Calculated properties

harmonic transition-state theory on RPBE//rev-vdW-DF2 predicts that the reaction RuCl2(CO)3* → RuCl2(CO)2* + CO* on Ru/Si-terminated CsCl-type RuSi(110) precovered with 5.1 Cl per nm² (slab area 0.97 × 10⁻¹⁴ cm² per cell) (remark: the surface itself rearranges; an adsorbed state may be short-lived; the saddle has no imaginary mode on a rigid slab; the layer rearranges into a higher form than its reference, and a lower one may exist; may be too fast, as any rise to the separated fragments isn't counted; the reactant is unbound in this method, so this means little) has a log10 of the forward rate constant in s⁻¹ (200 °C) of 5.9, a log10 of the forward rate constant in s⁻¹ (300 °C) of 7.0 and a log10 of the forward rate constant in s⁻¹ (400 °C) of 7.8. harmonic transition-state theory on optB88-vdW//rev-vdW-DF2 gives the reaction Al(CH3)Cl* → AlCl* + CH3* on Al-terminated D023-ZrAl3(110) (remark: the same calculation in rev-vdW-DF2 missed its lab check on barriers) a log10 of the forward rate constant in s⁻¹ (200 °C) of 7.8, a log10 of the forward rate constant in s⁻¹ (300 °C) of 8.6, a log10 of the forward rate constant in s⁻¹ (400 °C) of 9.1 and a log10 of the backward rate constant in s⁻¹ (300 °C, per site at unit coverages) of 11.8.